First-principles data

When a near-interfacial C_i defect in the SiO2-on-4H-SiC(1-100) structure (0.6 Å into the amorphous SiO2 from interface 2, bonded to 1 C + 1 O at charge +2, bonded to 1 C + 2 Si at charge -2) is calculated with HISS (remark: one site in one model; shallow levels aren't counted), the stable charge with the Fermi level at the VBM of 4H-SiC is 2 e and the stable charge with the Fermi level at the CBM of 4H-SiC is -1 e.